Relaxed structures from a DFT study of an adlayer of dmap on Al/Cu-terminated η2-CuAl(001) (axes b < c < a)

They can include metastable forms and reference structures, such as a clean host or a free molecule. Learned potentials proposed many of the starting structures, and made any amorphous part.

A slab (Al72C10Cu66H24N2O2), relaxed in rev-vdW-DF2 with the first 96 atoms held:
176
Lattice="12.7364 0 0 -3.9308 11.6078 0 0 0 32.5" pbc="T T F"
Al 2.988 1.012 6
Al 9.356 1.012 6
Cu 0.957 2.48 6.026
Cu 7.325 2.48 6.026
Al 1.677 4.881 6
Al 8.045 4.881 6
Cu -0.354 6.35 6.026
Cu 6.015 6.35 6.026
Al 0.367 8.75 6
Al 6.735 8.75 6
Cu -1.664 10.219 6.026
Cu 4.704 10.219 6.026
Al 0.236 0.08 6.053
Al 6.604 0.08 6.053
Al -1.074 3.949 6.053
Al 5.294 3.949 6.053
Al -2.385 7.819 6.053
Al 3.984 7.819 6.053
Cu 3.058 3.192 7.314
Cu 9.426 3.192 7.314
Cu 1.748 7.061 7.314
Cu 8.116 7.061 7.314
Cu 0.438 10.931 7.314
Cu 6.806 10.931 7.314
Cu 5.284 1.789 7.399
Cu 11.652 1.789 7.399
Cu 3.973 5.659 7.399
Cu 10.341 5.659 7.399
Cu 2.663 9.528 7.399
Cu 9.031 9.528 7.399
Al 0.909 2.464 8.638
Al 7.277 2.464 8.638
Al -0.401 6.334 8.638
Al 5.967 6.334 8.638
Al -1.711 10.203 8.638
Al 4.657 10.203 8.638
Al 3.487 1.181 8.86
Al 9.855 1.181 8.86
Al 2.177 5.05 8.86
Al 8.545 5.05 8.86
Al 0.866 8.919 8.86
Al 7.235 8.919 8.86
Al 4.754 3.767 9.083
Al 11.123 3.767 9.083
Al 3.444 7.636 9.083
Al 9.812 7.636 9.083
Al 2.134 11.505 9.083
Al 8.502 11.505 9.083
Cu 1.69 0.572 10.321
Cu 8.059 0.572 10.321
Cu 0.38 4.442 10.321
Cu 6.748 4.442 10.321
Cu -0.93 8.311 10.321
Cu 5.438 8.311 10.321
Cu 2.605 3.039 10.406
Cu 8.974 3.039 10.406
Cu 1.295 6.908 10.406
Cu 7.663 6.908 10.406
Cu -0.015 10.777 10.406
Cu 6.353 10.777 10.406
Al 3.986 1.35 11.72
Al 10.354 1.35 11.72
Al 0.37 2.282 11.668
Al 6.738 2.282 11.668
Cu 4.707 3.75 11.694
Cu 11.075 3.75 11.694
Al 2.676 5.219 11.72
Al 9.044 5.219 11.72
Al -0.941 6.151 11.668
Al 5.427 6.151 11.668
Cu 3.397 7.62 11.694
Cu 9.765 7.62 11.694
Al 1.366 9.088 11.72
Al 7.734 9.088 11.72
Al -2.251 10.02 11.668
Al 4.117 10.02 11.668
Cu 2.086 11.489 11.694
Cu 8.455 11.489 11.694
Cu 1.75 0.593 12.982
Cu 8.119 0.593 12.982
Cu 0.44 4.462 12.982
Cu 6.808 4.462 12.982
Cu -0.87 8.331 12.982
Cu 5.498 8.331 12.982
Cu 2.666 3.059 13.067
Cu 9.034 3.059 13.067
Cu 1.355 6.928 13.067
Cu 7.723 6.928 13.067
Cu 0.045 10.798 13.067
Cu 6.413 10.798 13.067
Al 4.659 3.734 14.305
Al 11.028 3.734 14.305
Al 3.349 7.604 14.305
Al 9.717 7.604 14.305
Al 2.039 11.473 14.305
Al 8.407 11.473 14.305
Al 0.839 2.438 14.559
Al 7.207 2.438 14.559
Al -0.416 6.329 14.62
Al 5.952 6.329 14.62
Al -1.74 10.197 14.597
Al 4.629 10.197 14.597
Al 0.839 8.909 14.703
Al 7.208 8.909 14.703
Al 3.406 1.184 14.772
Al 9.774 1.184 14.772
Al 2.116 5 14.759
Al 8.485 5 14.759
Cu 4.102 5.699 16.047
Cu 10.47 5.699 16.047
Cu 5.412 1.839 16.075
Cu 11.78 1.839 16.075
Cu 2.818 9.577 16.078
Cu 9.186 9.577 16.078
Cu 1.191 0.371 16.228
Cu 7.559 0.371 16.228
Cu -0.132 4.303 16.211
Cu 6.236 4.303 16.211
Cu -1.428 8.134 16.161
Cu 4.94 8.134 16.161
Al 1.229 11.204 17.032
Al 7.597 11.204 17.032
Al 2.567 7.335 17.063
Al 8.935 7.335 17.063
Al 3.957 3.504 17.157
Al 10.325 3.504 17.157
Cu 0.663 8.848 17.161
Cu 7.031 8.848 17.161
Cu 3.272 1.109 17.292
Cu 9.64 1.109 17.292
Al 1.288 2.604 17.327
Al 7.657 2.604 17.327
Cu 1.97 4.989 17.266
Cu 8.338 4.989 17.266
Al -0.161 6.425 17.618
Al 6.207 6.425 17.618
Al -1.402 10.246 17.56
Al 4.966 10.246 17.56
O -0.683 6.577 19.304
O 5.685 6.577 19.304
H 0.197 8.448 19.438
H 6.565 8.449 19.437
H 2.431 9.972 19.426
H 8.799 9.972 19.426
H -2.593 8.032 19.465
H 3.776 8.033 19.465
H -3.214 11.602 19.614
H 3.155 11.602 19.614
N -1.837 9.989 19.668
N 4.531 9.989 19.668
C -0.51 7.785 20.001
C 5.858 7.785 20.001
C -3.176 10.558 19.96
C 3.192 10.558 19.96
H 3.05 0.206 20.141
H 9.418 0.207 20.14
C -1.856 8.548 20.101
C 4.512 8.549 20.101
H 0.169 10.38 20.253
H 6.538 10.381 20.253
C -0.84 10.76 20.451
C 5.529 10.76 20.451
H -3.372 10.521 21.047
H 2.997 10.521 21.047
H -2.241 8.522 21.14
H 4.128 8.522 21.14
H 1.071 6.992 21.239
H 7.44 6.993 21.238
C 0.103 7.497 21.369
C 6.472 7.497 21.369
H -1.064 10.677 21.529
H 5.305 10.678 21.529
H -0.558 6.827 21.941
H 5.812 6.827 21.941
H 0.257 8.419 21.952
H 6.626 8.42 21.951

A slab (Al72C10Cu66H24N2O2), relaxed in rev-vdW-DF2 with the first 96 atoms held:
176
Lattice="12.7364 0 0 -3.9308 11.6078 0 0 0 32.5" pbc="T T F"
Al 2.988 1.012 6
Al 9.356 1.012 6
Cu 0.957 2.48 6.026
Cu 7.325 2.48 6.026
Al 1.677 4.881 6
Al 8.045 4.881 6
Cu -0.354 6.35 6.026
Cu 6.015 6.35 6.026
Al 0.367 8.75 6
Al 6.735 8.75 6
Cu -1.664 10.219 6.026
Cu 4.704 10.219 6.026
Al 0.236 0.08 6.053
Al 6.604 0.08 6.053
Al -1.074 3.949 6.053
Al 5.294 3.949 6.053
Al -2.385 7.819 6.053
Al 3.984 7.819 6.053
Cu 3.058 3.192 7.314
Cu 9.426 3.192 7.314
Cu 1.748 7.061 7.314
Cu 8.116 7.061 7.314
Cu 0.438 10.931 7.314
Cu 6.806 10.931 7.314
Cu 5.284 1.789 7.399
Cu 11.652 1.789 7.399
Cu 3.973 5.659 7.399
Cu 10.341 5.659 7.399
Cu 2.663 9.528 7.399
Cu 9.031 9.528 7.399
Al 0.909 2.464 8.638
Al 7.277 2.464 8.638
Al -0.401 6.334 8.638
Al 5.967 6.334 8.638
Al -1.711 10.203 8.638
Al 4.657 10.203 8.638
Al 3.487 1.181 8.86
Al 9.855 1.181 8.86
Al 2.177 5.05 8.86
Al 8.545 5.05 8.86
Al 0.866 8.919 8.86
Al 7.235 8.919 8.86
Al 4.754 3.767 9.083
Al 11.123 3.767 9.083
Al 3.444 7.636 9.083
Al 9.812 7.636 9.083
Al 2.134 11.505 9.083
Al 8.502 11.505 9.083
Cu 1.69 0.572 10.321
Cu 8.059 0.572 10.321
Cu 0.38 4.442 10.321
Cu 6.748 4.442 10.321
Cu -0.93 8.311 10.321
Cu 5.438 8.311 10.321
Cu 2.605 3.039 10.406
Cu 8.974 3.039 10.406
Cu 1.295 6.908 10.406
Cu 7.663 6.908 10.406
Cu -0.015 10.777 10.406
Cu 6.353 10.777 10.406
Al 3.986 1.35 11.72
Al 10.354 1.35 11.72
Al 0.37 2.282 11.668
Al 6.738 2.282 11.668
Cu 4.707 3.75 11.694
Cu 11.075 3.75 11.694
Al 2.676 5.219 11.72
Al 9.044 5.219 11.72
Al -0.941 6.151 11.668
Al 5.427 6.151 11.668
Cu 3.397 7.62 11.694
Cu 9.765 7.62 11.694
Al 1.366 9.088 11.72
Al 7.734 9.088 11.72
Al -2.251 10.02 11.668
Al 4.117 10.02 11.668
Cu 2.086 11.489 11.694
Cu 8.455 11.489 11.694
Cu 1.75 0.593 12.982
Cu 8.119 0.593 12.982
Cu 0.44 4.462 12.982
Cu 6.808 4.462 12.982
Cu -0.87 8.331 12.982
Cu 5.498 8.331 12.982
Cu 2.666 3.059 13.067
Cu 9.034 3.059 13.067
Cu 1.355 6.928 13.067
Cu 7.723 6.928 13.067
Cu 0.045 10.798 13.067
Cu 6.413 10.798 13.067
Al 4.659 3.734 14.305
Al 11.028 3.734 14.305
Al 3.349 7.604 14.305
Al 9.717 7.604 14.305
Al 2.039 11.473 14.305
Al 8.407 11.473 14.305
Al 0.859 2.444 14.534
Al 7.178 2.433 14.508
Al -0.46 6.32 14.529
Al 5.879 6.312 14.521
Al -1.759 10.18 14.538
Al 4.629 10.183 14.599
Al 3.453 1.165 14.746
Al 9.806 1.194 14.733
Al 2.144 5.044 14.71
Al 8.48 5.029 14.777
Al 0.841 8.907 14.765
Al 7.195 8.876 14.755
Cu 7.625 0.397 16.107
Cu 11.818 1.84 16.054
Cu 5.444 1.853 16.113
Cu -0.085 4.285 16.134
Cu 4.129 5.703 16.072
Cu 10.504 5.723 16.061
Cu 9.196 9.588 16.063
Cu 1.241 0.407 16.153
Cu 6.283 4.289 16.153
Cu -1.373 8.166 16.16
Cu 4.973 8.195 16.173
Cu 2.846 9.579 16.163
Al 7.697 11.236 17.112
Cu 9.71 1.126 17.224
Cu 3.373 1.162 17.236
Al 1.403 2.616 17.242
Al 7.752 2.606 17.193
Al 10.395 3.519 17.157
Cu 2.043 4.962 17.164
Al 0.138 6.512 17.228
Al 6.418 6.502 17.227
Al 9.073 7.4 17.159
Al -1.152 10.394 17.243
Cu 8.409 5.01 17.29
Cu 0.769 8.88 17.262
Cu 7.067 8.894 17.256
Al 4.146 3.588 17.5
Al 2.879 7.391 17.509
Al 1.579 11.329 17.54
Al 4.938 10.354 17.618
O 6.11 0.141 19.146
O 3.358 7.188 19.217
H 2.448 5.33 19.349
H 6.611 3.877 19.538
H 5.905 2.221 19.634
N 4.494 3.812 19.642
H 5.256 5.768 19.57
N 4.722 10.369 19.81
H 8.49 0.874 19.935
C 3.136 5.997 19.932
H 3.003 9.15 19.855
H 6.657 9.483 19.856
H 10.154 0.24 20.001
H 3.551 1.962 20.032
C 5.828 3.258 19.997
H 5.282 8.336 19.979
H 2.468 3.372 20.137
C 4.466 5.232 20.122
C 9.121 0.068 20.331
C 5.661 9.318 20.291
H 0.662 9.751 20.257
C 3.477 3.007 20.365
C 3.376 10.033 20.39
C 2.328 11.143 20.397
C 1.014 10.556 20.923
H 0.24 11.337 20.949
H 6.581 0.325 21.111
H 5.954 3.277 21.096
H 1.502 6.837 21.071
H 4.76 5.221 21.191
C 2.453 6.317 21.26
H 9.086 0.064 21.436
H 5.729 9.361 21.394
H 3.544 9.726 21.442
H 3.661 3.067 21.453
H 2.246 5.403 21.839
H 3.094 6.976 21.868
H 1.133 10.148 21.939

A slab (Al72C10Cu66H24N2O2), relaxed in rev-vdW-DF2 with the first 96 atoms held:
176
Lattice="12.7364 0 0 -3.9308 11.6078 0 0 0 32.5" pbc="T T F"
Al 2.988 1.012 6
Al 9.356 1.012 6
Cu 0.957 2.48 6.026
Cu 7.325 2.48 6.026
Al 1.677 4.881 6
Al 8.045 4.881 6
Cu -0.354 6.35 6.026
Cu 6.015 6.35 6.026
Al 0.367 8.75 6
Al 6.735 8.75 6
Cu -1.664 10.219 6.026
Cu 4.704 10.219 6.026
Al 0.236 0.08 6.053
Al 6.604 0.08 6.053
Al -1.074 3.949 6.053
Al 5.294 3.949 6.053
Al -2.385 7.819 6.053
Al 3.984 7.819 6.053
Cu 3.058 3.192 7.314
Cu 9.426 3.192 7.314
Cu 1.748 7.061 7.314
Cu 8.116 7.061 7.314
Cu 0.438 10.931 7.314
Cu 6.806 10.931 7.314
Cu 5.284 1.789 7.399
Cu 11.652 1.789 7.399
Cu 3.973 5.659 7.399
Cu 10.341 5.659 7.399
Cu 2.663 9.528 7.399
Cu 9.031 9.528 7.399
Al 0.909 2.464 8.638
Al 7.277 2.464 8.638
Al -0.401 6.334 8.638
Al 5.967 6.334 8.638
Al -1.711 10.203 8.638
Al 4.657 10.203 8.638
Al 3.487 1.181 8.86
Al 9.855 1.181 8.86
Al 2.177 5.05 8.86
Al 8.545 5.05 8.86
Al 0.866 8.919 8.86
Al 7.235 8.919 8.86
Al 4.754 3.767 9.083
Al 11.123 3.767 9.083
Al 3.444 7.636 9.083
Al 9.812 7.636 9.083
Al 2.134 11.505 9.083
Al 8.502 11.505 9.083
Cu 1.69 0.572 10.321
Cu 8.059 0.572 10.321
Cu 0.38 4.442 10.321
Cu 6.748 4.442 10.321
Cu -0.93 8.311 10.321
Cu 5.438 8.311 10.321
Cu 2.605 3.039 10.406
Cu 8.974 3.039 10.406
Cu 1.295 6.908 10.406
Cu 7.663 6.908 10.406
Cu -0.015 10.777 10.406
Cu 6.353 10.777 10.406
Al 3.986 1.35 11.72
Al 10.354 1.35 11.72
Al 0.37 2.282 11.668
Al 6.738 2.282 11.668
Cu 4.707 3.75 11.694
Cu 11.075 3.75 11.694
Al 2.676 5.219 11.72
Al 9.044 5.219 11.72
Al -0.941 6.151 11.668
Al 5.427 6.151 11.668
Cu 3.397 7.62 11.694
Cu 9.765 7.62 11.694
Al 1.366 9.088 11.72
Al 7.734 9.088 11.72
Al -2.251 10.02 11.668
Al 4.117 10.02 11.668
Cu 2.086 11.489 11.694
Cu 8.455 11.489 11.694
Cu 1.75 0.593 12.982
Cu 8.119 0.593 12.982
Cu 0.44 4.462 12.982
Cu 6.808 4.462 12.982
Cu -0.87 8.331 12.982
Cu 5.498 8.331 12.982
Cu 2.666 3.059 13.067
Cu 9.034 3.059 13.067
Cu 1.355 6.928 13.067
Cu 7.723 6.928 13.067
Cu 0.045 10.798 13.067
Cu 6.413 10.798 13.067
Al 4.659 3.734 14.305
Al 11.028 3.734 14.305
Al 3.349 7.604 14.305
Al 9.717 7.604 14.305
Al 2.039 11.473 14.305
Al 8.407 11.473 14.305
Al 0.884 2.448 14.597
Al 7.269 2.46 14.623
Al -0.416 6.332 14.618
Al 5.898 6.315 14.556
Al -1.778 10.184 14.565
Al 4.627 10.187 14.599
Al 9.828 1.166 14.705
Al 2.145 5.034 14.71
Al 3.425 1.14 14.754
Al 8.467 5.056 14.759
Al 0.797 8.925 14.763
Al 7.174 8.875 14.763
Cu 5.412 1.835 16.044
Cu 10.473 5.696 16.045
Cu 7.57 0.414 16.146
Cu 11.801 1.848 16.069
Cu -0.1 4.287 16.142
Cu 4.12 5.707 16.061
Cu 2.803 9.573 16.084
Cu 9.164 9.569 16.074
Cu 1.16 0.43 16.25
Cu 6.263 4.237 16.202
Cu -1.419 8.108 16.198
Cu 4.91 8.172 16.25
Al 3.926 3.484 17.125
Al 10.247 3.47 17.063
Al 2.564 7.326 17.082
Al 9.018 7.353 17.143
Al 1.293 11.226 17.063
Al 7.615 11.21 17.058
Cu 9.651 1.118 17.171
Cu 1.991 4.969 17.181
Cu 3.27 1.127 17.258
Cu 8.344 4.968 17.274
Al 6.354 6.449 17.321
Cu 0.656 8.832 17.272
Cu 7.027 8.847 17.267
Al -1.334 10.32 17.336
Al 7.565 2.545 17.636
Al 1.192 2.626 17.56
Al -0.116 6.409 17.63
Al 4.935 10.365 17.561
H 6.457 0.171 18.925
H -1.215 4.027 18.881
O 7.082 2.115 19.288
O -0.608 5.972 19.275
H 11.512 1.946 19.576
H 2.531 9.7 19.609
H 0.011 0.674 19.744
N 0.788 2.633 19.698
C -0.833 4.669 19.727
N 4.552 10.379 19.701
C 6.87 0.816 19.753
H 9.026 0.795 19.824
H 3.76 8.425 19.77
H 1.323 4.656 19.857
H 2.321 1.192 19.99
H 6.08 8.93 19.989
C -0.283 1.682 20.075
H 2.853 2.891 20.119
C 3.478 9.437 20.096
H 6.623 10.624 20.097
C 8.205 0.163 20.198
C 0.493 4.019 20.201
C 2.043 2.189 20.361
H 9.898 5.104 20.389
C 5.81 9.931 20.354
H 4.895 1.274 20.472
C 10.826 4.686 20.805
C 5.826 0.844 20.865
H -0.423 1.679 21.171
H 10.611 3.674 21.185
H 3.352 9.44 21.194
H 8.263 0.139 21.304
H 0.523 3.983 21.308
H 1.682 11.444 21.255
H 5.673 9.909 21.45
H 1.896 2.158 21.455
H -1.585 5.319 21.645
H 6.184 1.478 21.692

A slab (Al72C15Cu66H36N3O3), relaxed in rev-vdW-DF2 with the first 96 atoms held:
195
Lattice="12.7364 0 0 -3.9308 11.6078 0 0 0 32.5" pbc="T T F"
Al 2.988 1.012 6
Al 9.356 1.012 6
Cu 0.957 2.48 6.026
Cu 7.325 2.48 6.026
Al 1.677 4.881 6
Al 8.045 4.881 6
Cu -0.354 6.35 6.026
Cu 6.015 6.35 6.026
Al 0.367 8.75 6
Al 6.735 8.75 6
Cu -1.664 10.219 6.026
Cu 4.704 10.219 6.026
Al 0.236 0.08 6.053
Al 6.604 0.08 6.053
Al -1.074 3.949 6.053
Al 5.294 3.949 6.053
Al -2.385 7.819 6.053
Al 3.984 7.819 6.053
Cu 3.058 3.192 7.314
Cu 9.426 3.192 7.314
Cu 1.748 7.061 7.314
Cu 8.116 7.061 7.314
Cu 0.438 10.931 7.314
Cu 6.806 10.931 7.314
Cu 5.284 1.789 7.399
Cu 11.652 1.789 7.399
Cu 3.973 5.659 7.399
Cu 10.341 5.659 7.399
Cu 2.663 9.528 7.399
Cu 9.031 9.528 7.399
Al 0.909 2.464 8.638
Al 7.277 2.464 8.638
Al -0.401 6.334 8.638
Al 5.967 6.334 8.638
Al -1.711 10.203 8.638
Al 4.657 10.203 8.638
Al 3.487 1.181 8.86
Al 9.855 1.181 8.86
Al 2.177 5.05 8.86
Al 8.545 5.05 8.86
Al 0.866 8.919 8.86
Al 7.235 8.919 8.86
Al 4.754 3.767 9.083
Al 11.123 3.767 9.083
Al 3.444 7.636 9.083
Al 9.812 7.636 9.083
Al 2.134 11.505 9.083
Al 8.502 11.505 9.083
Cu 1.69 0.572 10.321
Cu 8.059 0.572 10.321
Cu 0.38 4.442 10.321
Cu 6.748 4.442 10.321
Cu -0.93 8.311 10.321
Cu 5.438 8.311 10.321
Cu 2.605 3.039 10.406
Cu 8.974 3.039 10.406
Cu 1.295 6.908 10.406
Cu 7.663 6.908 10.406
Cu -0.015 10.777 10.406
Cu 6.353 10.777 10.406
Al 3.986 1.35 11.72
Al 10.354 1.35 11.72
Al 0.37 2.282 11.668
Al 6.738 2.282 11.668
Cu 4.707 3.75 11.694
Cu 11.075 3.75 11.694
Al 2.676 5.219 11.72
Al 9.044 5.219 11.72
Al -0.941 6.151 11.668
Al 5.427 6.151 11.668
Cu 3.397 7.62 11.694
Cu 9.765 7.62 11.694
Al 1.366 9.088 11.72
Al 7.734 9.088 11.72
Al -2.251 10.02 11.668
Al 4.117 10.02 11.668
Cu 2.086 11.489 11.694
Cu 8.455 11.489 11.694
Cu 1.75 0.593 12.982
Cu 8.119 0.593 12.982
Cu 0.44 4.462 12.982
Cu 6.808 4.462 12.982
Cu -0.87 8.331 12.982
Cu 5.498 8.331 12.982
Cu 2.666 3.059 13.067
Cu 9.034 3.059 13.067
Cu 1.355 6.928 13.067
Cu 7.723 6.928 13.067
Cu 0.045 10.798 13.067
Cu 6.413 10.798 13.067
Al 4.659 3.734 14.305
Al 11.028 3.734 14.305
Al 3.349 7.604 14.305
Al 9.717 7.604 14.305
Al 2.039 11.473 14.305
Al 8.407 11.473 14.305
Al 0.825 2.436 14.512
Al 7.186 2.433 14.505
Al -0.488 6.303 14.499
Al 5.88 6.311 14.505
Al -1.765 10.184 14.535
Al 4.64 10.188 14.599
Al 3.454 1.173 14.744
Al 2.144 5.047 14.702
Al 8.509 5.042 14.722
Al 7.212 8.879 14.742
Al 9.819 1.195 14.752
Al 0.851 8.908 14.755
Cu 1.248 0.404 16.136
Cu 7.654 0.409 16.117
Cu 5.462 1.839 16.108
Cu 11.811 1.903 16.123
Cu -0.083 4.294 16.135
Cu 6.295 4.287 16.128
Cu 4.145 5.704 16.056
Cu 10.505 5.739 16.073
Cu -1.346 8.175 16.096
Cu 9.217 9.552 16.089
Cu 4.988 8.19 16.158
Cu 2.859 9.585 16.155
Al 1.479 2.621 17.148
Al 7.846 2.644 17.145
Cu 2.071 4.964 17.145
Al 0.184 6.537 17.136
Al 7.734 11.25 17.116
Cu 3.401 1.127 17.235
Cu 8.43 5.02 17.183
Al 6.524 6.537 17.151
Cu 7.088 8.915 17.227
Cu 9.75 1.156 17.267
Cu 0.783 8.899 17.252
Al -1.175 10.369 17.257
Al 4.175 3.576 17.469
Al 10.518 3.65 17.506
Al 2.894 7.387 17.491
Al 9.259 7.478 17.518
Al 1.603 11.326 17.55
Al 4.959 10.346 17.601
O 6.121 0.119 19.17
O 3.342 7.151 19.207
O 9.661 7.414 19.249
H 2.484 5.269 19.293
H 8.847 5.512 19.377
H -1.127 6.012 19.378
H 6.648 3.895 19.453
H 0.292 4.098 19.457
H 5.264 5.759 19.519
H 5.984 2.225 19.606
N 4.544 3.791 19.617
H -0.393 2.46 19.68
N 10.925 4.037 19.66
H 2.938 9.093 19.808
H 6.621 9.328 19.838
N 4.702 10.251 19.806
C 3.144 5.947 19.899
C 9.532 6.202 19.943
H 5.221 8.205 19.918
H 10.164 0.066 20.04
H 8.509 0.741 19.974
H 3.646 1.922 20.014
C 5.894 3.268 19.951
C -0.466 3.513 19.995
C -1.834 5.489 20.043
H 2.537 3.309 20.135
C 4.492 5.213 20.088
H 10.053 2.22 20.234
H 8.921 3.591 20.216
H 0.624 9.741 20.245
C 5.618 9.169 20.261
C 3.556 2.964 20.351
C 3.342 9.944 20.369
C 2.328 11.087 20.405
C 5.193 11.526 20.362
C 9.943 3.282 20.468
C 1 10.523 20.925
H 6.046 3.314 21.047
H 1.47 6.723 21.026
H 0.246 11.322 20.97
H 6.605 0.243 21.137
H -0.29 3.587 21.085
H -1.434 5.566 21.075
H 4.796 5.22 21.154
C 2.432 6.224 21.222
H 7.911 6.932 21.166
C 8.9 6.471 21.307
H 3.75 3.026 21.438
H 5.679 9.179 21.366
H 3.495 9.599 21.412
H 10.13 3.447 21.546
H 5.151 11.502 21.468
H 2.242 5.296 21.785
H 8.779 5.55 21.899
H 3.044 6.891 21.851
H 9.529 7.175 21.875
H 1.113 10.092 21.933

A slab (Al72C15Cu66H36N3O3), relaxed in rev-vdW-DF2 with the first 96 atoms held:
195
Lattice="12.7364 0 0 -3.9308 11.6078 0 0 0 32.5" pbc="T T F"
Al 2.988 1.012 6
Al 9.356 1.012 6
Cu 0.957 2.48 6.026
Cu 7.325 2.48 6.026
Al 1.677 4.881 6
Al 8.045 4.881 6
Cu -0.354 6.35 6.026
Cu 6.015 6.35 6.026
Al 0.367 8.75 6
Al 6.735 8.75 6
Cu -1.664 10.219 6.026
Cu 4.704 10.219 6.026
Al 0.236 0.08 6.053
Al 6.604 0.08 6.053
Al -1.074 3.949 6.053
Al 5.294 3.949 6.053
Al -2.385 7.819 6.053
Al 3.984 7.819 6.053
Cu 3.058 3.192 7.314
Cu 9.426 3.192 7.314
Cu 1.748 7.061 7.314
Cu 8.116 7.061 7.314
Cu 0.438 10.931 7.314
Cu 6.806 10.931 7.314
Cu 5.284 1.789 7.399
Cu 11.652 1.789 7.399
Cu 3.973 5.659 7.399
Cu 10.341 5.659 7.399
Cu 2.663 9.528 7.399
Cu 9.031 9.528 7.399
Al 0.909 2.464 8.638
Al 7.277 2.464 8.638
Al -0.401 6.334 8.638
Al 5.967 6.334 8.638
Al -1.711 10.203 8.638
Al 4.657 10.203 8.638
Al 3.487 1.181 8.86
Al 9.855 1.181 8.86
Al 2.177 5.05 8.86
Al 8.545 5.05 8.86
Al 0.866 8.919 8.86
Al 7.235 8.919 8.86
Al 4.754 3.767 9.083
Al 11.123 3.767 9.083
Al 3.444 7.636 9.083
Al 9.812 7.636 9.083
Al 2.134 11.505 9.083
Al 8.502 11.505 9.083
Cu 1.69 0.572 10.321
Cu 8.059 0.572 10.321
Cu 0.38 4.442 10.321
Cu 6.748 4.442 10.321
Cu -0.93 8.311 10.321
Cu 5.438 8.311 10.321
Cu 2.605 3.039 10.406
Cu 8.974 3.039 10.406
Cu 1.295 6.908 10.406
Cu 7.663 6.908 10.406
Cu -0.015 10.777 10.406
Cu 6.353 10.777 10.406
Al 3.986 1.35 11.72
Al 10.354 1.35 11.72
Al 0.37 2.282 11.668
Al 6.738 2.282 11.668
Cu 4.707 3.75 11.694
Cu 11.075 3.75 11.694
Al 2.676 5.219 11.72
Al 9.044 5.219 11.72
Al -0.941 6.151 11.668
Al 5.427 6.151 11.668
Cu 3.397 7.62 11.694
Cu 9.765 7.62 11.694
Al 1.366 9.088 11.72
Al 7.734 9.088 11.72
Al -2.251 10.02 11.668
Al 4.117 10.02 11.668
Cu 2.086 11.489 11.694
Cu 8.455 11.489 11.694
Cu 1.75 0.593 12.982
Cu 8.119 0.593 12.982
Cu 0.44 4.462 12.982
Cu 6.808 4.462 12.982
Cu -0.87 8.331 12.982
Cu 5.498 8.331 12.982
Cu 2.666 3.059 13.067
Cu 9.034 3.059 13.067
Cu 1.355 6.928 13.067
Cu 7.723 6.928 13.067
Cu 0.045 10.798 13.067
Cu 6.413 10.798 13.067
Al 4.659 3.734 14.305
Al 11.028 3.734 14.305
Al 3.349 7.604 14.305
Al 9.717 7.604 14.305
Al 2.039 11.473 14.305
Al 8.407 11.473 14.305
Al 0.825 2.436 14.511
Al 7.186 2.433 14.505
Al -0.488 6.303 14.499
Al 5.88 6.311 14.504
Al -1.765 10.184 14.535
Al 4.64 10.188 14.599
Al 3.454 1.173 14.744
Al 2.145 5.047 14.702
Al 8.509 5.043 14.722
Al 7.212 8.879 14.742
Al 9.819 1.195 14.751
Al 0.851 8.907 14.754
Cu 1.248 0.404 16.136
Cu 7.654 0.408 16.116
Cu 5.462 1.838 16.107
Cu 11.811 1.903 16.122
Cu -0.082 4.294 16.134
Cu 6.296 4.287 16.127
Cu 4.146 5.704 16.055
Cu 10.505 5.739 16.073
Cu -1.347 8.175 16.097
Cu 9.217 9.552 16.089
Cu 4.988 8.19 16.158
Cu 2.859 9.584 16.154
Al 1.48 2.62 17.147
Al 7.846 2.643 17.145
Cu 2.072 4.964 17.145
Al 0.184 6.537 17.136
Al 6.524 6.536 17.15
Al 7.733 11.25 17.116
Cu 3.401 1.127 17.234
Cu 8.431 5.019 17.181
Cu 7.088 8.915 17.226
Cu 9.75 1.156 17.266
Cu 0.783 8.899 17.251
Al -1.175 10.369 17.257
Al 4.176 3.575 17.468
Al 10.52 3.649 17.505
Al 2.895 7.387 17.491
Al 9.258 7.478 17.517
Al 1.602 11.326 17.548
Al 4.957 10.346 17.6
O 6.12 0.12 19.169
O 3.342 7.15 19.207
O 9.652 7.409 19.25
H 2.486 5.266 19.288
H 6.653 3.897 19.447
H 8.847 5.503 19.365
H -1.133 6.014 19.375
H 0.296 4.109 19.45
H 5.264 5.758 19.512
H 5.991 2.226 19.603
N 4.549 3.79 19.614
H -0.38 2.467 19.676
N 10.93 4.036 19.657
H 2.939 9.091 19.807
H 6.621 9.335 19.836
N 4.699 10.253 19.804
C 5.9 3.27 19.946
C 3.146 5.943 19.897
C 9.525 6.194 19.938
H 5.224 8.209 19.915
H 10.159 0.07 20.035
H 8.504 0.742 19.968
H 3.657 1.919 20.012
C -0.458 3.519 19.991
C -1.838 5.488 20.04
H 2.543 3.303 20.131
C 4.495 5.212 20.083
H 10.069 2.213 20.229
H 8.929 3.578 20.214
H 0.623 9.737 20.232
C 3.563 2.961 20.348
C 5.617 9.173 20.258
C 3.341 9.944 20.367
C 2.324 11.084 20.403
C 5.188 11.529 20.358
C 9.953 3.275 20.465
C 0.996 10.517 20.916
H 6.054 3.317 21.042
H 1.47 6.713 21.024
H 0.241 11.315 20.963
H 6.597 0.24 21.137
H -0.281 3.596 21.08
H 4.801 5.221 21.149
H -1.439 5.567 21.072
C 2.432 6.217 21.219
H 7.893 6.908 21.155
C 8.884 6.452 21.3
H 3.756 3.025 21.435
H 5.678 9.183 21.363
H 3.494 9.601 21.41
H 10.139 3.439 21.542
H 5.146 11.507 21.463
H 2.245 5.287 21.781
H 3.043 6.884 21.849
H 8.764 5.527 21.886
H 9.506 7.156 21.875
H 1.106 10.081 21.922
